First-principles data

Ta2Ru4ZnSn [P4/mmm], element: Sn / harmonic phonons in HSE06 (as a correction to r2SCAN's) / per-axis RMS thermal displacement of Sn atoms at 0 K from HSE06 0.0295 Å / per-axis RMS thermal displacement of Sn atoms at 298 K from HSE06 0.052 Å
Zn2SnSiN4 [I-4], element: Sn / harmonic phonons in HSE06 (as a correction to r2SCAN's) / per-axis RMS thermal displacement of Sn atoms at 0 K from HSE06 0.0306 Å / per-axis RMS thermal displacement of Sn atoms at 298 K from HSE06 0.058 Å